## tetragonal HfRhPdZn in I-4m2
r2SCAN results
formation energy per atom: -0.8 eV per atom

## triclinic SeF in P1
r2SCAN+rVV10 results
energy above hull (E_hull): 50 meV atom⁻¹
atomization energy per atom: 2.89 eV per atom
density ρ: 3.88 g/cc

## monoclinic Fe8Co2Ge in C2/m
r2SCAN results
magnitude of e²qQ/h at the Ge site: 21.8 MHz
highest ν_NQR(Ge): 3.59 MHz

## tetragonal CaMg14ZnO16 in P4/mmm
r2SCAN results
magnitude of e²qQ/h at the Zn site: 2.35 MHz
highest ν_NQR(Zn): 0.705 MHz

## monoclinic CdCrO4 in C2/m
r2SCAN results
valence-band separation Ev1 − Ev2: 0.03 eV

## tetragonal MgTa2Co2 in P4/mbm
r2SCAN results
volume-normalized absorption cross section of a small nanosphere in water (400–700 nm): 10 μm²/μm³
volume-normalized absorption cross section of a small nanosphere in water (700–1350 nm): 4.1 μm²/μm³

## La6Rh2IrPt in R3
r2SCAN results
formation energy per atom: -0.8 eV per atom

## rhombohedral LaScS2 in R3m
r2SCAN results
lanthanum electric field gradient (Vzz): -6.36 ×10²¹ V/m²
electric field gradient asymmetry η at the lanthanum nucleus: 0.00
magnitude of e²qQ/h at the La site: 31.7 MHz
highest ν_NQR(La): 6.79 MHz
scandium electric field gradient (Vzz): -0.53 ×10²¹ V/m²
electric field gradient asymmetry η at the scandium nucleus: 0.00

## tetragonal La2Pd3AgGe4 in P-4m2
r2SCAN results
position of the reflectivity dip: 390 nm
reflectivity at the dip: 35 %

## CrPuS3 in Pnma
r2SCAN results
μ_0M_s: 0.62 T
spin polarization P at the Fermi energy: 100 %

## tetragonal MgTi4Rh5 in P4/mmm
r2SCAN results
remark: elastically unstable
stiffness matrix element C11: 196 GPa
stiffness matrix element C12: 207 GPa
stiffness matrix element C13: 131 GPa
stiffness matrix element C33: 252 GPa
stiffness matrix element C44: 63.4 GPa
stiffness matrix element C66: 71.8 GPa

## Rb2YbTe2 in Ibam
r2SCAN+rVV10 results
rubidium electric field gradient (Vzz): -2.86 ×10²¹ V/m²
electric field gradient asymmetry η at the rubidium nucleus: 0.04
magnitude of e²qQ/h at the Rb site: 9.22 MHz
highest ν_NQR(Rb): 4.61 MHz
tellurium electric field gradient (Vzz): 2.11 ×10²¹ V/m²
electric field gradient asymmetry η at the tellurium nucleus: 0.15

## tetragonal Ag2HgSnTe4 in I-42m
r2SCAN+rVV10 results
Ag-4d N(EF) per eV per Ag atom: 0.006
Hg-5d N(EF) per eV per Hg atom: 0.001
Sn-5s N(EF) per eV per Sn atom: 0.00
Sn-5p N(EF) per eV per Sn atom: 0.00
Te-5s N(EF) per eV per Te atom: 0.00
Te-5p N(EF) per eV per Te atom: 0.014

## tetragonal MgPdPt6 in P4/mmm
r2SCAN results
resistivity × MFP, worst axis: 8.45 ×10⁻¹⁶ Ω m²

## monoclinic La6As2PTe3 in C2/m
r2SCAN+rVV10 results
bulk modulus B: 67 GPa

## monoclinic TlPdF4 in C2/c
r2SCAN shifted to the HSE06 gap results
static index of refraction (electronic only): 2.14
high-frequency dielectric constant ε∞: 4.59
real part of the complex refractive index at 589 nm: 2.70
Δn (long-wavelength limit): 0.125
birefringence at 589 nm: 0.664
lowest photon energy with direct absorption coefficient α_dir ≥ 1 μm⁻¹: 1.97 eV

## tetragonal Sc2Ni4AlSi3 in P-4m2
r2SCAN results
imaginary part of the interband dielectric function at 3 eV: 11
imaginary part of the interband dielectric function at 5 eV: 8.2

## orthorhombic Hf4AgIn in Cmmm
r2SCAN results
stiffness matrix element C11: 133 GPa
stiffness matrix element C12: 95.1 GPa
stiffness matrix element C13: 89.1 GPa
stiffness matrix element C22: 121 GPa
stiffness matrix element C23: 95.1 GPa
stiffness matrix element C33: 132 GPa

## monoclinic Sr2AgSi2 in C2/m
r2SCAN results
⟨q_Bader⟩(Sr): 1.36 e
⟨q_Bader⟩(Ag): -0.66 e
⟨q_Bader⟩(Si): -1.03 e

## trigonal BaNpTiO6 in P-31c
HSE06 results
calculated smallest direct gap: 3.66 eV

## monoclinic InCrF6 in C2/m
r2SCAN+U+rVV10 results
stiffness matrix element C46: 6.6 GPa

## HoAl in Pbcm
r2SCAN results
remark: metallic, and in good metals electrons carry most of the heat
B/G: 1.43
longitudinal speed of sound: 4.41 km s⁻¹
shear wave velocity: 2.65 km s⁻¹
average sound velocity: 2.93 km s⁻¹
Debye temperature TD: 307 K
minimum phonon thermal conductivity: 0.67 W/(m K)

## Zr2AgAl3 in R-3m
r2SCAN results
R at λ = 450 nm: 49 %
R at λ = 550 nm: 50 %
R at λ = 633 nm: 50 %
R at λ = 650 nm: 51 %

## monoclinic Na3Cr2PaTe6 in C2/m
r2SCAN+rVV10 results
magnetic moment per atom: 0.7 μB per atom